Relaxed structures from a DFT study of interstitial Cr in Ge4SeS3 (P-1)

They can include metastable forms and reference structures, such as a clean host or a free molecule. Learned potentials proposed many of the starting structures, and made any amorphous part.

A periodic cell (CrGe72S54Se18, atomic moments summing to 3.3 μB), relaxed in r2SCAN+rVV10:
145
Lattice="6.8548 8.5378 -10.6638 6.9353 8.5062 10.6651 10.3842 -8.4173 -10.6642" pbc="T T T"
Ge 14.436 1.248 -17.559
Cr 15.956 -0.084 -16.018
Ge 13.9 -0.891 -14.7
Ge 16.38 2.103 -14.685
Ge 18.846 4.741 -14.639
Ge 13.049 4.769 -14.626
Se 14.406 -3.39 -14.406
Se 13.168 2.237 -14.43
Se 18.934 2.219 -14.421
S 15.419 5.108 -14.343
S 21.217 5.128 -14.337
S 13.75 -0.56 -12.351
S 11.478 -3.394 -12.269
S 16.043 2.223 -12.343
S 12.577 5.047 -12.253
S 18.347 5.078 -12.275
S 10.305 2.249 -12.24
Ge 11.355 -0.972 -11.989
Ge 13.675 1.829 -11.959
Ge 10.19 4.665 -11.969
Ge 15.958 4.666 -11.992
Ge 12.541 7.458 -11.897
Ge 18.287 7.496 -11.932
Ge 10.476 -7.319 -9.513
Ge 8.143 3.904 -9.455
Ge 12.832 -4.528 -9.381
Ge 9.311 -1.705 -9.428
Ge 15.1 -1.663 -9.433
Ge 11.644 1.12 -9.37
Ge 17.424 1.148 -9.369
Ge 13.916 3.984 -9.429
Ge 19.701 4.007 -9.425
Ge 10.533 6.784 -9.398
Ge 16.248 6.81 -9.36
Ge 22.01 6.849 -9.392
S 8.13 6.339 -9.186
S 21.879 9.288 -9.151
S 10.435 -4.939 -9.091
S 12.72 -2.105 -9.104
S 9.256 0.706 -9.069
S 15.029 0.756 -9.091
S 11.54 3.543 -9.085
S 17.318 3.573 -9.096
S 13.862 6.405 -9.071
S 19.655 6.43 -9.079
S 10.364 9.197 -9.072
S 16.116 9.236 -9.066
S 7.564 -4.968 -7.027
S 6.386 0.694 -7.007
S 12.167 0.7 -7.016
Se 8.629 3.558 -6.955
S 5.322 6.382 -6.998
S 11.004 6.355 -7.03
S 16.771 6.396 -6.999
Se 7.474 9.157 -6.998
Se 18.97 9.287 -6.95
Se 9.796 -2.107 -6.931
Se 14.4 3.6 -6.943
Se 13.209 9.255 -6.934
Ge 7.773 6.6 -6.848
Ge 9.959 -4.628 -6.703
Ge 6.506 -1.701 -6.694
Ge 12.312 -1.704 -6.734
Ge 8.763 1.028 -6.7
Ge 14.539 1.069 -6.721
Ge 11.139 3.953 -6.716
Ge 16.906 3.986 -6.725
Ge 13.375 6.722 -6.702
Ge 19.145 6.741 -6.683
Ge 9.997 9.627 -6.679
Ge 15.702 9.67 -6.695
Ge 5.363 3.916 -6.648
Ge 14.214 -1.003 -3.967
Ge 5.129 1.838 -3.968
Ge 10.796 1.889 -3.953
Ge 16.592 1.93 -3.976
Ge 18.86 4.69 -3.96
Ge 14.232 13.213 -3.97
Ge 8.419 -1.007 -3.908
Ge 7.227 4.685 -3.919
Ge 13.032 4.669 -3.941
Ge 9.568 7.565 -3.947
Ge 15.351 7.601 -3.925
Ge 11.889 10.232 -3.943
Ge 17.585 10.362 -3.944
Se 16.729 -0.605 -3.763
Se 9.764 5.021 -3.773
S 6.889 7.336 -3.793
Se 5.19 -0.692 -3.727
Se 10.94 -0.636 -3.742
S 13.179 2.252 -3.687
S 18.963 2.276 -3.673
Se 15.538 5.061 -3.744
S 17.725 7.964 -3.672
Se 14.387 10.692 -3.729
S 16.605 13.575 -3.663
S 7.476 2.113 -3.64
S 12.104 7.871 -3.629
S 2.273 -0.648 -1.601
S 13.812 -0.589 -1.603
S 4.56 2.169 -1.608
S 10.326 2.208 -1.582
S 16.092 2.244 -1.609
S 12.63 5.059 -1.574
S 11.454 10.716 -1.59
S 13.742 13.539 -1.607
S 8.067 -0.684 -1.539
S 6.913 4.914 -1.519
S 9.253 7.84 -1.536
S 14.957 7.883 -1.546
Ge 6.826 7.39 -1.438
Ge 2.178 1.774 -1.332
Ge 7.928 1.769 -1.316
Ge 13.691 1.843 -1.349
Ge 4.52 4.581 -1.252
Ge 10.241 4.635 -1.286
Ge 16.04 4.668 -1.276
Ge 12.54 7.501 -1.308
Ge 9.083 10.252 -1.256
Ge 11.351 13.133 -1.325
Ge 13.684 15.957 -1.285
Ge 14.868 10.295 -1.233
Ge 5.875 1.118 1.227
Ge 11.604 1.164 1.19
Ge 13.929 3.991 1.239
Ge 10.462 6.803 1.225
Ge 8.19 3.938 1.286
Ge 12.781 9.629 1.289
S 5.801 3.526 1.597
S 11.559 3.571 1.59
S 8.082 6.363 1.569
S 13.863 6.385 1.601
S 10.404 9.224 1.601
S 12.697 12.052 1.613
S 2.953 3.482 3.658
S 8.707 3.529 3.662
Se 5.181 6.373 3.722
Se 10.939 6.419 3.733
S 7.551 9.17 3.657
Se 9.789 12.068 3.741
Ge 7.692 6.762 3.938
Ge 5.328 3.848 3.968
Ge 11.074 3.895 3.97
Ge 9.921 9.527 3.973
Ge 9.623 7.441 6.703

A periodic cell (CrGe72S54Se18, charge +1, atomic moments summing to 3.9 μB), relaxed in r2SCAN+rVV10:
145
Lattice="6.8548 8.5378 -10.6638 6.9353 8.5062 10.6651 10.3842 -8.4173 -10.6642" pbc="T T T"
Ge 14.574 1.179 -17.331
Ge 14.281 -0.922 -14.624
Ge 16.502 1.861 -14.611
Ge 13.086 4.722 -14.599
Ge 18.865 4.801 -14.589
Se 19.012 2.276 -14.384
S 16.654 -0.544 -14.313
Se 13.246 2.197 -14.35
S 15.455 5.114 -14.298
S 21.267 5.106 -14.261
S 11.49 -3.45 -12.231
S 13.805 -0.623 -12.249
S 10.313 2.234 -12.178
S 16.124 2.264 -12.233
S 12.601 5.054 -12.23
S 18.379 5.08 -12.216
Ge 11.427 -1.04 -11.933
Ge 13.771 1.786 -11.872
Ge 10.215 4.682 -11.92
Ge 15.982 4.683 -11.938
Ge 12.526 7.469 -11.868
Ge 18.36 7.461 -11.741
Ge 11.473 1.287 -9.715
Ge 10.49 -7.329 -9.38
Ge 12.841 -4.562 -9.367
Ge 9.308 -1.677 -9.413
Ge 15.154 -1.711 -9.437
Ge 17.487 1.154 -9.373
Ge 8.13 3.979 -9.397
Ge 13.905 4.019 -9.428
Ge 19.691 4.027 -9.382
Ge 10.469 6.792 -9.334
Ge 16.249 6.822 -9.32
Ge 22.026 6.846 -9.31
S 12.769 -2.147 -9.163
S 15.105 0.724 -9.174
S 10.438 -4.913 -9.053
S 9.174 0.755 -9.123
S 11.504 3.648 -9.127
S 17.319 3.582 -9.067
S 13.862 6.423 -9.052
S 8.078 6.392 -9.045
S 19.633 6.447 -9.03
S 10.358 9.21 -9.044
S 16.135 9.239 -9.039
S 21.904 9.273 -9.039
S 12.218 0.683 -7.286
S 7.577 -4.955 -6.97
S 6.415 0.687 -6.976
S 5.217 6.343 -6.957
S 10.997 6.355 -6.974
S 16.766 6.392 -6.97
Se 9.816 -2.043 -6.924
Se 8.616 3.587 -6.914
Se 14.383 3.593 -6.941
Se 7.448 9.242 -6.898
Se 13.22 9.25 -6.894
Se 18.997 9.286 -6.881
Ge 12.336 -1.708 -6.814
Ge 14.621 1.083 -6.831
Ge 9.951 -4.577 -6.689
Ge 6.549 -1.715 -6.692
Ge 8.789 1.061 -6.728
Ge 5.349 3.936 -6.68
Ge 11.128 3.947 -6.735
Ge 16.898 3.987 -6.705
Ge 7.59 6.712 -6.672
Ge 13.366 6.722 -6.679
Ge 19.137 6.756 -6.658
Ge 9.957 9.627 -6.678
Ge 15.727 9.65 -6.674
Cr 12.784 0.392 -4.986
Ge 8.39 -1.029 -3.924
Ge 5.044 1.848 -3.946
Ge 16.576 1.909 -3.926
Ge 7.273 4.629 -3.935
Ge 13.041 4.706 -3.932
Ge 18.824 4.672 -3.941
Ge 9.665 7.557 -3.946
Ge 15.446 7.565 -3.938
Ge 11.915 10.295 -3.936
Ge 17.689 10.302 -3.905
Ge 14.278 13.198 -3.93
Ge 10.637 1.997 -3.792
Ge 14.389 -1.103 -3.748
Se 5.212 -0.679 -3.702
Se 4.018 4.963 -3.714
Se 9.788 5.021 -3.705
Se 15.559 5.032 -3.708
Se 14.421 10.677 -3.699
Se 10.89 -0.58 -3.559
S 7.415 2.224 -3.624
S 18.941 2.265 -3.645
S 12.04 7.895 -3.642
S 17.819 7.912 -3.618
S 16.646 13.555 -3.628
S 13.084 2.293 -3.508
S 2.313 -0.67 -1.553
S 8.034 -0.611 -1.554
S 4.549 2.158 -1.579
S 16.106 2.218 -1.55
S 6.882 5.026 -1.569
S 12.633 5.068 -1.565
S 9.17 7.869 -1.581
S 14.935 7.868 -1.57
S 11.505 10.692 -1.559
S 13.884 -0.639 -1.452
S 10.257 2.258 -1.452
S 13.79 13.504 -1.547
Ge 2.168 1.754 -1.278
Ge 6.782 7.453 -1.29
Ge 12.545 7.487 -1.273
Ge 7.865 1.816 -1.244
Ge 4.503 4.578 -1.229
Ge 16.044 4.643 -1.218
Ge 10.242 4.692 -1.198
Ge 9.121 10.282 -1.227
Ge 14.853 10.279 -1.2
Ge 11.415 13.09 -1.209
Ge 13.755 15.914 -1.157
Ge 13.759 1.789 -1.142
Ge 5.876 1.108 1.282
Ge 11.652 1.151 1.311
Ge 8.209 3.932 1.329
Ge 13.985 3.96 1.345
Ge 10.487 6.803 1.281
Ge 12.809 9.617 1.331
S 5.822 3.528 1.613
S 11.599 3.567 1.632
S 8.109 6.356 1.603
S 13.876 6.379 1.604
S 10.425 9.218 1.628
S 12.695 12.041 1.613
S 2.961 3.492 3.674
S 8.728 3.517 3.685
Se 5.186 6.375 3.743
S 7.552 9.157 3.674
Se 10.971 6.401 3.766
Se 9.775 12.047 3.764
Ge 5.331 3.846 3.979
Ge 11.101 3.875 3.998
Ge 7.7 6.756 3.965
Ge 9.922 9.519 3.995
Ge 9.651 7.416 6.737
Se 6.417 7.785 6.996

A periodic cell (CrGe72S54Se18, charge +3, atomic moments summing to 2.6 μB), relaxed in r2SCAN+rVV10 with forces of up to 0.11 eV/Å left:
145
Lattice="6.8548 8.5378 -10.6638 6.9353 8.5062 10.6651 10.3842 -8.4173 -10.6642" pbc="T T T"
Ge 17.313 1.053 -20.09
Ge 14.606 1.146 -17.38
Ge 14.312 -0.902 -14.634
Ge 16.511 1.894 -14.623
Ge 13.117 4.736 -14.64
Ge 18.869 4.773 -14.636
Se 13.26 2.2 -14.382
S 16.641 -0.535 -14.31
S 15.486 5.101 -14.347
S 21.251 5.119 -14.348
S 16.113 2.306 -12.261
S 12.64 5.047 -12.254
S 18.405 5.095 -12.268
S 11.439 -3.422 -12.158
S 13.748 -0.508 -12.171
S 10.338 2.235 -12.216
Ge 16.02 4.731 -11.983
Ge 13.739 2.007 -11.892
Ge 10.256 4.653 -11.915
Ge 12.587 7.455 -11.886
Ge 18.317 7.498 -11.923
Ge 11.328 -0.915 -11.814
Ge 12.346 -4.681 -10.316
Ge 14.87 -1.201 -10.083
Ge 9.276 -1.656 -9.414
Ge 17.471 1.207 -9.373
Ge 8.144 3.97 -9.396
Ge 13.913 4.037 -9.405
Ge 19.716 4.024 -9.364
S 10.335 -5.048 -9.259
Ge 11.612 1.21 -9.334
Ge 10.468 6.778 -9.335
Ge 16.253 6.823 -9.339
Ge 22.012 6.785 -9.319
S 12.658 -1.939 -9.145
S 9.236 0.757 -9.052
S 15.04 0.926 -9.143
S 11.532 3.62 -9.058
S 17.341 3.604 -9.068
S 8.082 6.388 -9.053
S 10.376 9.226 -9.105
S 16.143 9.246 -9.069
S 21.897 9.202 -9.074
S 13.858 6.435 -9.036
S 19.631 6.431 -9.034
S 7.666 -4.992 -7.022
Se 9.795 -2.077 -6.955
S 6.383 0.692 -6.974
S 12.136 0.804 -6.987
S 5.235 6.322 -6.963
S 10.98 6.415 -6.972
S 16.768 6.408 -6.974
Se 8.622 3.589 -6.9
Se 14.416 3.599 -6.915
Se 13.231 9.247 -6.91
Se 7.464 9.253 -6.948
Se 19.017 9.297 -6.897
Ge 10.031 -4.592 -6.761
Ge 9.984 9.696 -6.786
Ge 6.515 -1.713 -6.689
Ge 12.293 -1.597 -6.735
Ge 8.757 1.058 -6.672
Ge 14.515 1.075 -6.704
Ge 5.387 3.911 -6.704
Ge 11.125 4.01 -6.68
Ge 16.919 4.002 -6.708
Ge 7.614 6.711 -6.687
Ge 13.363 6.734 -6.659
Ge 19.135 6.771 -6.685
Ge 15.747 9.658 -6.708
Ge 8.478 -1.034 -3.967
Ge 14.232 -1.014 -3.971
Ge 5.124 1.811 -4.043
Ge 10.838 1.875 -3.977
Ge 16.555 1.908 -3.964
Ge 7.335 4.59 -3.986
Ge 13.084 4.63 -3.955
Ge 18.87 4.679 -3.958
Ge 9.661 7.534 -3.962
Ge 15.459 7.566 -3.913
Ge 11.905 10.291 -3.907
Ge 17.685 10.306 -3.916
Ge 14.271 13.234 -3.911
Se 10.984 -0.652 -3.757
Se 5.216 -0.694 -3.721
S 7.459 2.198 -3.658
S 13.215 2.222 -3.675
Se 4.044 4.988 -3.69
Se 9.817 5.007 -3.705
Se 15.599 5.033 -3.703
Se 8.638 10.663 -3.748
Se 14.41 10.706 -3.694
S 18.975 2.294 -3.611
S 12.027 7.889 -3.632
S 16.634 13.614 -3.604
S 17.838 7.9 -3.534
S 8.092 -0.642 -1.585
S 13.838 -0.628 -1.601
S 4.605 2.153 -1.608
S 10.37 2.186 -1.593
S 16.079 2.197 -1.612
S 6.911 5.026 -1.571
S 12.677 5.038 -1.577
S 9.15 7.87 -1.573
S 14.936 7.885 -1.559
S 11.488 10.709 -1.559
S 13.762 13.563 -1.558
S 2.257 -0.57 -1.53
Ge 2.292 1.749 -1.4
Ge 7.996 1.771 -1.282
Ge 13.686 1.781 -1.313
Ge 4.608 4.548 -1.279
Ge 6.809 7.452 -1.316
Ge 12.546 7.463 -1.274
Ge 11.369 13.136 -1.298
Ge 13.616 15.974 -1.253
Ge 10.313 4.59 -1.217
Ge 15.895 4.583 -1.213
Ge 9.104 10.306 -1.245
Ge 14.883 10.309 -1.212
Ge 5.896 1.045 1.271
Ge 11.668 1.131 1.275
Ge 8.261 3.95 1.305
Ge 13.964 3.967 1.295
Ge 10.501 6.8 1.255
Ge 12.81 9.612 1.323
S 8.108 6.349 1.53
S 11.598 3.551 1.621
S 13.85 6.384 1.601
S 10.415 9.213 1.596
S 12.703 12.031 1.601
S 5.877 3.451 1.749
Cr 3.941 4.825 1.694
Se 5.121 6.265 3.546
S 3.073 3.593 3.551
S 7.53 9.146 3.637
S 8.752 3.531 3.663
Se 10.934 6.412 3.753
Se 9.799 12.033 3.794
Ge 7.635 6.721 3.856
Ge 11.11 3.89 3.991
Ge 9.915 9.489 3.953
Ge 5.317 3.88 4.312
Ge 9.646 7.457 6.703
Se 6.361 7.804 6.903

A periodic cell (CrGe72S54Se18, charge +2, atomic moments summing to 3.3 μB), relaxed in r2SCAN+rVV10:
145
Lattice="6.8548 8.5378 -10.6638 6.9353 8.5062 10.6651 10.3842 -8.4173 -10.6642" pbc="T T T"
Ge 14.562 1.225 -17.36
Ge 14.281 -0.9 -14.611
Ge 16.553 1.858 -14.62
Ge 13.096 4.749 -14.637
Ge 18.807 4.765 -14.646
Se 13.259 2.224 -14.384
S 21.112 5.239 -14.375
S 16.66 -0.552 -14.326
S 15.45 5.121 -14.302
S 10.345 2.227 -12.266
S 16.122 2.268 -12.251
S 12.543 5.084 -12.283
S 18.367 5.087 -12.268
S 11.492 -3.44 -12.22
S 13.793 -0.592 -12.247
Ge 11.402 -1.011 -11.951
Ge 10.147 4.642 -12.034
Ge 15.995 4.69 -11.955
Ge 13.751 1.833 -11.901
Ge 12.506 7.494 -11.942
Ge 18.305 7.503 -11.924
Ge 10.478 -7.319 -9.452
Ge 9.3 -1.677 -9.457
Ge 15.061 -1.614 -9.481
Ge 13.882 4.024 -9.454
Ge 12.778 -4.482 -9.429
Ge 11.637 1.15 -9.401
Ge 17.397 1.184 -9.383
Ge 8.199 3.989 -9.438
Ge 19.627 4.054 -9.367
Ge 10.477 6.779 -9.376
Ge 16.228 6.837 -9.363
Ge 21.985 6.901 -9.312
S 10.41 -4.909 -9.079
S 12.702 -2.072 -9.103
S 9.244 0.746 -9.116
S 15.019 0.79 -9.073
S 11.505 3.571 -9.125
S 17.271 3.6 -9.066
S 8.088 6.391 -9.073
S 13.838 6.448 -9.068
S 10.361 9.224 -9.079
S 21.896 9.31 -9.068
S 19.608 6.469 -9.028
S 16.128 9.265 -9.036
S 7.552 -4.921 -7.017
Se 9.78 -2.047 -6.961
Se 15.558 -2.002 -6.969
S 6.388 0.717 -7.035
S 12.136 0.74 -7.031
Se 8.593 3.58 -6.959
Se 14.349 3.631 -6.951
S 5.214 6.368 -6.971
S 10.98 6.356 -7.029
S 16.741 6.413 -6.996
Se 13.294 9.221 -6.966
Se 20.141 3.648 -6.9
Se 7.462 9.228 -6.93
Se 18.989 9.309 -6.923
Ge 9.914 9.675 -6.76
Ge 9.92 -4.56 -6.706
Ge 6.544 -1.683 -6.743
Ge 12.281 -1.657 -6.728
Ge 8.759 1.059 -6.745
Ge 14.491 1.111 -6.701
Ge 11.111 3.941 -6.749
Ge 5.306 3.989 -6.653
Ge 16.855 4.006 -6.691
Ge 13.35 6.634 -6.701
Ge 7.607 6.69 -6.699
Ge 19.111 6.777 -6.662
Ge 15.839 9.578 -6.661
Ge 14.669 13.084 -4.857
Ge 12.048 9.931 -4.798
Ge 14.22 -0.934 -3.955
Ge 10.832 1.878 -3.965
Ge 16.622 1.865 -3.959
Ge 13.05 4.639 -3.956
Ge 9.592 7.519 -3.988
Ge 15.465 7.524 -3.974
Ge 17.712 10.305 -3.953
Ge 8.455 -1.02 -3.936
Ge 5.053 1.876 -3.924
Ge 7.258 4.624 -3.912
Ge 18.82 4.667 -3.919
Se 5.185 -0.641 -3.754
S 11.999 7.793 -3.819
Se 14.458 10.645 -3.793
S 16.709 13.616 -3.795
Se 10.969 -0.647 -3.742
S 13.194 2.247 -3.652
Se 4.015 4.986 -3.724
Se 9.761 5.003 -3.749
Se 15.57 5.005 -3.738
S 17.829 7.9 -3.653
Se 8.682 10.678 -3.743
S 7.422 2.224 -3.641
S 18.986 2.254 -3.644
Cr 12.523 12.203 -3.361
S 2.266 -0.702 -1.589
S 8.042 -0.613 -1.569
S 13.825 -0.587 -1.567
S 4.554 2.175 -1.56
S 10.336 2.207 -1.597
S 16.114 2.191 -1.589
S 6.872 5.041 -1.552
S 12.619 5.11 -1.592
S 9.201 7.874 -1.625
S 14.936 7.864 -1.621
S 11.511 10.787 -1.58
S 13.676 13.46 -1.608
Ge 12.536 7.546 -1.376
Ge 2.15 1.724 -1.3
Ge 7.957 1.799 -1.312
Ge 13.716 1.814 -1.29
Ge 10.26 4.637 -1.274
Ge 6.811 7.486 -1.315
Ge 9.165 10.331 -1.269
Ge 13.649 15.863 -1.279
Ge 4.488 4.611 -1.239
Ge 16.051 4.602 -1.239
Ge 14.918 10.271 -1.247
Ge 11.583 12.938 -0.509
Ge 5.823 1.175 1.133
Ge 11.653 1.163 1.244
Ge 8.175 3.974 1.237
Ge 10.494 6.804 1.218
Ge 13.966 3.987 1.277
Ge 12.798 9.56 1.277
S 5.801 3.569 1.568
S 11.574 3.578 1.61
S 8.105 6.358 1.562
S 13.861 6.409 1.551
S 10.418 9.219 1.594
S 12.73 12.025 1.579
S 2.921 3.514 3.626
S 8.798 3.494 3.709
Se 10.966 6.428 3.7
S 7.572 9.16 3.671
Ge 5.258 3.926 3.897
Ge 7.672 6.789 3.895
Ge 11.224 3.924 3.98
Ge 9.948 9.53 3.971
Ge 9.606 7.498 6.71
Se 6.359 7.739 6.908

A periodic cell (CrGe32S24Se8, charge +2, atomic moments summing to 3.2 μB), relaxed in r2SCAN+rVV10 with forces of up to 0.11 eV/Å left:
65
Lattice="2.3529 -11.3034 -0.0003 -11.5463 -0.0593 -0.0006 -3.515 2.8268 -10.6645" pbc="T T T"
Cr -13.535 2.672 -10.494
Ge -2.331 -1.732 -9.559
Ge -6.861 -7.401 -9.476
Ge -10.305 -4.693 -9.361
Ge -4.573 -4.581 -9.387
Ge -8.004 -1.809 -9.44
Ge -5.65 1.075 -9.359
Ge -11.279 0.887 -9.258
Ge -1.226 -7.256 -9.101
S -6.966 -5.005 -9.084
S -10.387 -2.265 -9.119
S -4.676 -2.145 -9.126
S -8.027 0.63 -9.101
S -13.754 0.707 -9.08
S -9.235 -7.979 -9.035
S -3.48 -7.789 -9.026
S -12.746 -5.001 -9.013
Se -6.395 -7.816 -6.96
S -9.784 -5.066 -7.007
S -4.085 -4.941 -6.996
Se -1.779 -2.03 -7.026
S -5.126 0.654 -7.022
Se -7.516 -2.162 -6.929
S -10.841 0.536 -6.946
Se -0.64 -7.707 -6.754
Ge -10.786 -1.884 -6.753
Ge -7.398 -4.698 -6.702
Ge -4.98 -1.765 -6.737
Ge -8.461 0.969 -6.728
Ge -2.794 1.056 -6.651
Ge -9.649 -7.432 -6.623
Ge -3.938 -7.333 -6.617
Ge -1.738 -4.528 -6.62
Ge -8.702 -1.262 -4.194
Ge -4.107 -9.507 -4.028
Ge -11.099 -3.872 -3.972
Ge -5.341 -3.82 -4.001
Ge -3.042 -1.064 -3.997
Ge -9.914 -9.541 -3.941
Ge -7.704 -6.757 -3.926
Ge -1.964 -6.692 -3.915
Se -5.209 -6.351 -3.759
Se -6.223 -0.728 -3.841
S -7.502 -9.207 -3.671
S -1.772 -9.101 -3.653
Se -10.996 -6.376 -3.698
S -8.686 -3.628 -3.724
S -2.953 -3.467 -3.703
Se -12.045 -0.753 -3.734
S -8.854 -0.829 -1.715
S -4.627 -9.125 -1.619
S 1.152 -9.114 -1.598
S -8.083 -6.379 -1.573
S -2.367 -6.295 -1.558
S -5.803 -3.493 -1.621
S -0.092 -3.451 -1.574
S -3.408 -0.644 -1.624
Ge -6.859 -9.739 -1.514
Ge -1.22 -9.543 -1.312
Ge -4.742 -6.692 -1.263
Ge -8.181 -3.914 -1.344
Ge -2.492 -3.882 -1.328
Ge -5.871 -1.076 -1.315
Ge -0.406 -1.113 -1.28
Ge -10.459 -6.77 -1.239

A periodic cell (CrGe72S54Se18, charge +2, atomic moments summing to 3.2 μB), relaxed in r2SCAN+rVV10:
145
Lattice="6.8548 8.5378 -10.6638 6.9353 8.5062 10.6651 10.3842 -8.4173 -10.6642" pbc="T T T"
Se 17.803 0.8 -17.625
Ge 14.549 1.175 -17.295
Ge 14.26 -0.92 -14.598
Ge 16.47 1.85 -14.59
Ge 13.069 4.738 -14.609
Ge 18.852 4.763 -14.64
Se 13.208 2.218 -14.355
Se 18.973 2.253 -14.375
S 16.628 -0.551 -14.309
S 15.446 5.091 -14.319
S 11.46 -3.412 -12.226
S 13.763 -0.606 -12.242
S 10.302 2.244 -12.189
S 16.066 2.253 -12.228
S 12.593 5.058 -12.243
S 18.31 5.111 -12.243
Ge 15.912 4.653 -11.962
Ge 11.372 -0.985 -11.937
Ge 13.696 1.807 -11.876
Ge 10.2 4.671 -11.947
Ge 17.988 7.439 -11.924
Ge 12.557 7.471 -11.903
Cr 19.911 8.49 -10.489
Ge 10.505 -7.323 -9.451
Ge 19.64 4.015 -9.518
Ge 12.81 -4.525 -9.369
Ge 9.321 -1.702 -9.402
Ge 15.076 -1.66 -9.421
Ge 17.403 1.157 -9.382
Ge 8.159 3.947 -9.406
Ge 13.921 3.972 -9.409
Ge 10.479 6.781 -9.359
Ge 11.651 1.12 -9.345
Ge 16.255 6.836 -9.33
Ge 22.195 6.722 -9.233
S 10.41 -4.925 -9.067
S 12.705 -2.102 -9.096
S 9.258 0.715 -9.051
S 15.019 0.757 -9.071
S 11.55 3.546 -9.074
S 17.296 3.597 -9.105
S 13.898 6.414 -9.058
S 10.338 9.203 -9.087
Ge 18.349 9.807 -9.071
S 8.096 6.368 -9.045
S 19.723 6.528 -9.05
S 21.889 9.16 -9.032
S 16.098 9.28 -9.003
S 7.564 -4.988 -6.99
S 6.402 0.652 -7.014
S 12.174 0.698 -6.984
Se 20.163 3.696 -7.012
S 11.016 6.359 -7.005
S 16.79 6.394 -6.997
Se 9.802 -2.093 -6.915
Se 8.63 3.563 -6.922
Se 14.412 3.599 -6.919
S 5.276 6.285 -6.912
Se 13.169 9.258 -6.919
Ge 9.947 -4.62 -6.692
Ge 6.531 -1.746 -6.718
Ge 12.315 -1.71 -6.74
Ge 8.764 1.036 -6.693
Ge 14.545 1.072 -6.712
Ge 5.369 3.864 -6.707
Ge 11.146 3.953 -6.714
Ge 16.929 3.969 -6.724
Ge 7.653 6.698 -6.671
Ge 13.371 6.735 -6.687
Se 18.941 9.324 -6.736
Ge 9.928 9.621 -6.718
Ge 19.119 6.786 -6.632
Ge 15.632 9.708 -6.588
Ge 14.372 -1.128 -4.171
Ge 8.472 -1.045 -3.958
Ge 5.078 1.835 -3.962
Ge 16.659 1.891 -4.038
Ge 9.668 7.533 -3.951
Ge 14.251 13.213 -3.962
Ge 10.815 1.878 -3.932
Ge 7.28 4.623 -3.931
Ge 13.053 4.677 -3.905
Ge 18.821 4.7 -3.922
Ge 15.415 7.585 -3.937
Ge 11.878 10.269 -3.936
Ge 17.628 10.355 -3.88
Se 5.262 -0.684 -3.726
Se 11.015 -0.644 -3.702
S 7.44 2.219 -3.657
S 13.227 2.222 -3.661
S 18.988 2.297 -3.663
Se 4.009 4.974 -3.719
Se 9.788 5.012 -3.727
Se 15.556 5.055 -3.728
Se 14.38 10.686 -3.707
S 10.866 13.454 -3.728
S 16.622 13.579 -3.654
S 12.039 7.858 -3.632
S 17.778 7.943 -3.623
S 14.211 -0.723 -1.707
S 2.333 -0.654 -1.591
S 8.1 -0.616 -1.573
S 4.581 2.164 -1.592
S 10.328 2.212 -1.59
S 16.13 2.254 -1.626
S 6.873 5.028 -1.566
S 12.647 5.023 -1.55
S 9.159 7.856 -1.583
S 14.93 7.876 -1.571
S 11.474 10.697 -1.575
S 13.752 13.541 -1.602
Ge 13.893 1.664 -1.515
Ge 11.369 13.139 -1.351
Ge 2.209 1.748 -1.301
Ge 7.947 1.811 -1.308
Ge 6.77 7.45 -1.292
Ge 12.547 7.461 -1.274
Ge 13.707 15.962 -1.29
Ge 4.502 4.581 -1.236
Ge 10.262 4.627 -1.249
Ge 16.028 4.696 -1.248
Ge 9.113 10.263 -1.232
Ge 14.866 10.297 -1.21
Ge 5.848 1.126 1.241
Ge 10.449 6.814 1.24
Ge 8.17 3.949 1.321
Ge 13.966 3.915 1.327
Ge 12.807 9.593 1.299
S 5.786 3.54 1.607
S 13.876 6.32 1.581
S 8.079 6.371 1.579
S 10.412 9.228 1.597
S 12.72 12.013 1.588
S 11.529 3.578 1.684
S 7.541 9.188 3.642
S 2.93 3.482 3.655
S 8.657 3.564 3.709
Se 5.184 6.367 3.748
Se 10.942 6.442 3.741
Ge 7.704 6.776 3.949
Ge 5.303 3.833 3.977
Ge 9.898 9.585 3.957
Ge 11.007 3.949 4.089
Ge 9.672 7.449 6.716
Se 6.479 7.785 6.849

A periodic cell (CrGe32S24Se8, charge +2, atomic moments summing to 3.3 μB), relaxed in r2SCAN+rVV10 with forces of up to 0.26 eV/Å left:
65
Lattice="2.3529 -11.3034 -0.0003 -11.5463 -0.0593 -0.0006 -3.515 2.8268 -10.6645" pbc="T T T"
Ge -1.159 -7.29 -9.651
Ge -5.762 1.105 -9.517
Ge -6.864 -7.368 -9.445
Ge -4.553 -4.542 -9.396
Ge -2.233 -1.757 -9.386
Ge -8.028 -1.724 -9.387
Ge -10.299 -4.605 -9.319
Ge -11.418 1.024 -9.327
S -3.488 -7.786 -9.192
S -9.223 -7.847 -9.062
S -8.093 0.709 -9.05
S -12.718 -4.997 -9.043
S -6.938 -4.951 -9.03
S -10.395 -2.187 -9.043
S -4.618 -2.145 -9.045
S -13.812 0.601 -9.006
Se -0.494 -7.835 -6.993
S -9.783 -5.002 -6.969
S -4.031 -4.986 -6.998
S -5.067 0.62 -6.974
Se -6.351 -7.741 -6.922
Se -1.703 -2.156 -6.866
Se -7.517 -2.094 -6.906
S -10.886 0.625 -6.949
Ge -3.867 -7.368 -6.839
Ge -9.508 -7.398 -6.695
Ge -1.691 -4.645 -6.711
Ge -10.712 -1.798 -6.665
Ge -4.991 -1.826 -6.668
Ge -8.535 1.057 -6.693
Ge -7.423 -4.605 -6.623
Ge -2.658 0.933 -6.635
Ge -3.842 -9.897 -4.871
Ge -1.415 -6.86 -4.837
Ge -9.804 -9.551 -3.918
Ge -7.677 -6.778 -3.926
Ge -11.07 -3.829 -3.941
Ge -5.263 -3.804 -3.906
Ge -8.841 -1.075 -3.935
Ge -3.015 -1.137 -3.893
S -1.551 -9.294 -3.764
Se -10.821 -6.363 -3.773
Se -6.304 -0.812 -3.787
S -8.704 -3.472 -3.651
Se -12.046 -0.77 -3.696
S -7.436 -9.161 -3.646
S -2.888 -3.542 -3.636
Se -5.246 -6.283 -3.492
Cr -3.354 -7.812 -3.296
S -4.508 -9.072 -1.56
S -8.13 -6.291 -1.567
S 0.027 -3.519 -1.56
S -9.161 -0.662 -1.558
S 1.27 -9.14 -1.524
S -2.337 -6.363 -1.542
S -5.796 -3.436 -1.546
S -3.398 -0.729 -1.512
Ge -1.128 -9.604 -1.311
Ge -6.891 -9.523 -1.311
Ge -2.394 -3.959 -1.291
Ge -8.201 -3.859 -1.291
Ge -10.48 -6.761 -1.216
Ge -11.525 -1.161 -1.231
Ge -5.816 -1.025 -1.221
Ge -4.59 -6.769 -0.788
